{"compound": "Si: the Si(001) surface with 1 N, 2 O and 2 H added, structure 5270a7", "method": "PBEsol", "energy referenced to the starting point [eV]": -0.57}
{"compound": "HfO2: the (−111) surface of monoclinic HfO2 with 1 C, 1 O and 2 H added, structure 5c2868", "method": "r2SCAN meta-GGA", "energy referenced to the starting point [eV]": -1.55}
{"compound": "AlN: AlN with 1 B, 1 Sc and 1 H added, and 2 Al removed, in charge state −1, structure 92ac63", "method": "PBEsol", "energy referenced to the starting point [eV]": -1.32}
{"compound": "GaN: GaN with 1 F, 1 O and 2 H added, and 1 Ga and 1 N removed, in charge state −1, structure fc21cd", "method": "PBEsol", "energy referenced to the starting point [eV]": -5.88}
{"compound": "SiO2: α-quartz with 2 C, 1 N and 1 H added, and 2 Si removed, structure b6b00a", "method": "r2SCAN meta-GGA", "energy referenced to the starting point [eV]": -0.71}
{"compound": "+1 charge state of defect configuration 462057 in 4H-SiC (3 H added, 1 Si removed)", "method": "r2SCAN meta-GGA", "energy referenced to the starting point [eV]": -2.67}